{"compound": "NiV2O6", "space_group": "C2/c, no. 15", "system": "(001) surface, 5.3 Å thick", "method": "DFT (r2SCAN)", "maximum atom-resolved spin moment [μ_B]": 1.628}
{"compound": "Hf2InN", "space_group": "R-3m", "system": "S substituting for N, 1 in 7", "method": "rMS-RPBEl", "remark": "doubtful: it includes the strain energy of another functional's geometry", "substitutional energy [eV]": 1.83}
{"compound": "MgTl2Cl4", "space_group": "C2/m, no. 12", "system": "O_Cl (2-fold site), dopant: O, 12.5%", "method": "hybrid DFT (HSE06)", "lattice parameter along the a axis [Å]": 12.96, "cell length b [Å]": 3.771, "length of lattice vector c [Å]": 8.455, "average nearest-neighbor distance at the 2-coordinate dopant site [Å]": 2.067, "change in average atomic volume [%]": -3.857}
{"compound": "Y3Au3Ag3InGa2", "space_group": "Imm2, no. 44", "method": "DFT (r2SCAN)", "density of states within about 0.4 eV of the Fermi energy [states/eV per atom]": 0.343, "maximum zone-centre vibrational frequency of the computational cell [1/cm]": 182.9}
{"compound": "Sc6PtTe2", "space_group": "P31m, no. 157", "method": "HISS", "density of states within about 0.4 eV of the Fermi energy [states/eV per atom]": 0.712}
{"compound": "Ag3As2O8", "space_group": "P-1, no. 2", "system": "neutral Li_i, 26 atoms/cell", "method": "DFT-LDA", "density of states within about 0.4 eV of the Fermi energy [states/eV per atom]": 0.313}
{"compound": "NbAu2", "space_group": "P6/mmm", "system": "(10-10) surface, 8.0 Å film", "method": "r2SCAN+SOC", "remark": "doubtful: it includes the strain energy of another functional's geometry", "surface energy [J m⁻²]": 2.10}
{"compound": "Ba3Cu2Si4", "space_group": "C2/m, no. 12", "system": "(001) surface, 8.7 Å thick", "method": "HISS+SOC", "density of states within about 0.2 eV of the Fermi energy [states/eV per atom]": 0.613}
{"compound": "Ge6SSeTe4", "space_group": "P1, no. 1", "system": "Br_Se, sublattice concentration 1/4", "method": "DFT (r2SCAN)", "theoretical largest eigenvalue gap in the neighborhood of the Fermi level [eV]": 0.549, "theoretical highest occupied to lowest unoccupied eigenvalue gap [eV]": 0.000}
{"compound": "Ta8CdRh23", "space_group": "P4/mmm", "method": "DFT (PBEsol)", "density of states within about 0.4 eV of the Fermi energy [states/eV per atom]": 0.603}
{"compound": "SrCaAuAl", "space_group": "Amm2, no. 38", "system": "(110) surface, 6.2 Å thick", "method": "DFT (PBEsol)", "density of states within about 0.2 eV of the Fermi energy [states/eV per atom]": 0.880}
{"compound": "ScHfZn2", "system": "(110)-oriented film, ~9 Å thick, outermost Hf replaced by Ag", "method": "BEEF-vdW", "density of states within about 0.2 eV of the Fermi energy [states/eV per atom]": 0.756}
{"compound": "AgMnTiS4", "space_group": "Imma, no. 74", "system": "Pt_Ag, sublattice concentration 1/4", "method": "DFT (PBEsol)", "lattice parameter along the a axis [Å]": 7.024, "cell length b [Å]": 7.173, "length of lattice vector c [Å]": 9.922, "average nearest-neighbor distance at the 4-coordinate dopant site [Å]": 2.300, "change in average atomic volume [%]": -2.213}
{"compound": "Ba2Ca2PBiO", "space_group": "I4mm", "system": "neutral P vacancy, 35-atom cell, from the pure elements", "method": "PET-OMat-S (machine-learned potential)", "formation energy E_f [eV]": 3.48}
{"compound": "RhAu3Cu4", "space_group": "C2/m, no. 12", "system": "(100) surface, 4.0 Å thick", "method": "DFT (PBEsol)", "surface energy [J m⁻²]": 1.68}
{"compound": "ordered GaAs0.375Sb0.625", "space_group": "Pm, no. 6", "system": "neutral V_Ga (site 5 of 8), 32-atom cell, μ_i = μ_i(pure element)", "method": "MACE-MPA-0 (machine-learned potential)", "formation energy E_f [eV]": 1.15}